Calculated properties

zinc-blende SiGe (F-43m), Hg on Si's site, an ordered alloy, net spin 3 μB at charge +1 and 2 μB at charge 0 | DD-r²SCAN + one-dimensional multiphonon theory with HSE06 coupling (remark: the spin is unsure; such values missed their lab check badly, and real capture can be far faster) | direct multiphonon capture cross-section at 300 K (hole capture at charge 0) 1.5e-14 cm²
amorphous InGaZnO_x (In/Ga/Zn molar ratio 3/1/1), In atom (bonded to 5 O; 3.37 Å from the defect) at an O vacancy (charge +2; the missing O was bonded to 2 In and 2 Zn; nearest metals In at 2.0 Å, Zn at 2.3 Å, Zn at 2.3 Å, In at 3.0 Å and Zn at 3.4 Å) | HSE06 on r²SCAN geometries (remark: such values missed their lab check, which had only other elements; a learned potential made the glass; includes a lasting rearrangement of the glass; the sign means little, as η is near 1) | quadrupole coupling C_Q of ¹¹⁵In -146 MHz
pristine Ru(0001), reaction Hf(OtBu)4 → C16H35HfO4* + H* (by C-H scission; Hf(OtBu)4 = tetrakis(tert-butoxo)hafnium) at a full inhibitor layer of bis(dimethylamino)dimethylsilane (bound by SiMe2(NMe2)2 → SiC6H17N2* + ½ H2; 1.9 per nm²), 1.57 nm² cell | optB88-vdW//r²SCAN+rVV10 (remark: not checked against measurements; the inhibitors move aside, over an unknown barrier) | transition-state energy (relative to the separated reactants) 0.98 eV | activation barrier (from the adsorbed state) 2.18 eV | shift of the transition-state energy by the inhibitor (inhibited less uninhibited surface, each at its best site) 2.70 eV | reaction energy (from the separated reactants to the adsorbed products) -0.17 eV
α-cristobalite SiO₂(101) surface with 4.9 single silanol groups per nm², F atom (in C2F3O2; bonded to C; one of 3 alike) of the adsorbed product of the step OH* + CF3COOH → O2CCF3* + H2O, coverage 0.61 per nm² | PBEsol ΔSCF on r²SCAN+rVV10 geometries (remark: its lab check passed, but had no case like this; the product may have lower forms) | core-level F 1s binding energy (from the vacuum level of the adsorbate-free surface, calibrated to one measured line) 694.02 eV